{"compound": "TMIn adsorbed on the clean Ir(111) surface", "system": "coverage 0.98 per nm², reacted: split into InCH3 (on Ir) and 2 × CH3 (on Ir), 2 In-C bonds opened", "method": "r²SCAN+rVV10", "remark": "this method missed its lab check", "energy of reactive adsorption from the gas phase, negative for exothermic adsorption [eV]": -3.75}
{"compound": "SiCl3N(CH3)2 adsorbed on CsCl-type RuSi(110) with Ru/Si termination", "method": "r²SCAN+rVV10//rev-vdW-DF2", "remark": "the same calculation in rev-vdW-DF2 missed its lab check", "chemisorption or physisorption energy (negative if bound) [eV]": -0.90, "formation energy against CH4(g), NH3(g), SiH4(g), HCl(g) and H2(g) [eV]": -1.91}
{"compound": "gas-phase ion-pair formation e⁻ + PdMe → Pd⁺ + CH3⁻ + e⁻", "method": "CCSD(T)//ωB97X-D3(BJ)", "remark": "not checked against measurements", "thermochemical threshold at 0 K [eV]": 10.08}
{"compound": "Mo(NH)F3* → MoNF3* + H* on the Mo/N-terminated β-Mo2N(001) surface", "method": "rev-vdW-DF2", "remark": "this method missed its lab check", "reaction barrier measured from the adsorbed reactant [eV]": 1.09}
{"compound": "vapor-phase conversion of MoOCl4 and CH3 into MoOCl3 and CH3Cl by an abstraction mechanism", "method": "r²SCAN-D4//ωB97X-D3(BJ)", "remark": "the same calculation in ωB97M-V missed its lab check on transition metals' reaction enthalpies", "enthalpy of reaction at 298 K [kJ/mol]": -103.5}
{"compound": "interstitial hydrogen in amorphous InGaZnO4 quenched at 3 K/ps", "system": "mean across sites, E_F at CBM, reservoir ½H2", "method": "r²SCAN", "remark": "a learned potential made the glass; not checked against measurements", "defect formation energy, q = +1 [eV]": -0.86, "energy of formation at charge -1, taking only the hydride form for charge -1 [eV]": 1.32}
{"compound": "Si(001)-(2×1):H surface, apart from the reacting sites", "system": "reaction SiH3Cl(g) → SiH3* + Cl* (dissociative adsorption; SiH3 goes to the Ge atom and Cl to the Si atom) at neighbouring atoms of two dimers in one row (bare Si and bare Ge), surface cell area 2.36 nm²", "method": "r²SCAN+rVV10", "remark": "not checked against measurements", "E_ads of the unreacted molecule (negative = bound) [eV]": -0.46, "ΔE_rxn from the separated reactants to the product [eV]": -2.37}
{"compound": "atomic I adsorbed on Ni-terminated δ-Ni2Si(100) (axes b < a < c) precovered with 6.7 I per nm²", "system": "1.05 nm² surface supercell", "method": "rev-vdW-DF2", "shortest I–Ni bond length between adsorbate and surface [Å]": 2.52, "shortest I–Si bond length between adsorbate and surface [Å]": 2.78}
{"compound": "Nb2O5 in the amorphous state", "system": "one H2 molecule", "method": "rev-vdW-DF2 on r²SCAN+rVV10 geometries", "remark": "not checked against measurements; a learned potential made the glass", "overall permeation barrier along the optimal minimum-energy path (MEP) through the glass, referenced to the isolated gas species (5-cell median) [eV]": 0.77, "median E_a for diffusion (highest transition state on the easiest route through the glass vs. the most stable site, n = 5 cells) [eV]": 0.87}
{"compound": "Si(100)-(2×1):Cl with one Cl per dimer atom", "system": "reaction Cl* + Si2H6 → H* + SiH2(SiH3)Cl, 1.18 nm² slab cell, gas phase at 10 Pa", "method": "transition-state theory on optB88-vdW//r²SCAN+rVV10", "remark": "r2SCAN+rVV10 missed its lab check on sticking probabilities; a lower, reacted state exists", "log10 of the net rate per site in s⁻¹ at 150 °C, ignoring competing reactions": -13.9, "log10 of the net rate per site in s⁻¹ at 250 °C, ignoring competing reactions": -11.2, "log10 of the net rate per site in s⁻¹ at 350 °C, ignoring competing reactions": -9.3, "log10 of the net rate per site in s⁻¹ at 450 °C, ignoring competing reactions": -7.9}
{"compound": "bare Mo(110)", "system": "C atom (in C2H5; bonded to 3 H and C, and to Mo of the surface) of reacted GaEt3 (split into C4H10Ga (on Mo) and C2H5 (on Mo)), coverage 0.89 per nm²", "method": "PBEsol ΔSCF on r²SCAN+rVV10 geometries", "remark": "its lab check passed, but had no case like this; other products may be lower", "C 1s binding energy (referenced to the Fermi level, calibrated to one measured line) [eV]": 285.02}
{"compound": "amorphous Si3N4 with 4.3 NH2 and 4.3 NH per nm²", "system": "RuO4 adsorbed on a full inhibitor layer of butyltrihydroxysilane (bound by Si(nBu)(OH)3 + NH2* → SiC4H11O3* + NH3; 3.4 per nm²), 1.16 nm² cell, gas at 10 Pa", "method": "transition-state theory on r²SCAN+rVV10", "remark": "not checked against measurements; one patch of a glass that a learned potential made; the slab has a lower form; with estimated vibrations", "log₁₀ of the equilibrium fractional surface coverage of the undissociated molecule at 250 °C, reactions excluded": -8.0}
{"compound": "reaction Re(O)H(g) + e⁻ → ReO⁺(g) + H(g) + 2e⁻", "method": "CCSD(T)//ωB97X-D3(BJ)", "remark": "not checked against measurements; some of this molecule's thresholds have a large triples correction; a ground state's spin is unsure", "thermochemical threshold at 0 K [eV]": 11.69}
{"compound": "acid attack by aqueous H3O⁺ on the silicon nitride model cluster Si(NH2)2F-NHSiH3 with hydrolysis of its Si–N bond", "system": "3 additional explicit H₂O, etchant at 1 mol L⁻¹, associative reaction path", "method": "ωB97M-V/SMD//B3LYP-D4", "remark": "this method missed its lab check; the change with temperature is unreliable; probably overstates the barrier, as another protonated group would leave first; ωB97M-V's Si-N barriers are far below those from measured etch rates", "effective activation Gibbs energy at 80 °C (maximum rise above the lowest preceding minimum, reactants included) [kJ/mol]": 36.4, "log10(k_Eyring/s⁻¹) per bond at 80 °C with 1 mol/L etchant": 7.5, "effective activation Gibbs energy at 160 °C (maximum rise above the lowest preceding minimum, reactants included) [kJ/mol]": 39.7, "log10(k_Eyring/s⁻¹) per bond at 160 °C with 1 mol/L etchant": 8.2}
{"compound": "gaseous RhF6", "method": "PBE0-D3(BJ)", "energy of the broken-symmetry doublet relative to the quartet [kJ/mol]": 44.4}
{"compound": "gas-phase ion-pair formation e⁻ + MeNH2 → CH3⁺ + NH2⁻ + e⁻", "system": "parent molecule: methylamine", "method": "PBE0-D3(BJ)//ωB97X-D3(BJ)", "remark": "not checked against measurements", "thermochemical threshold at 0 K [eV]": 12.95}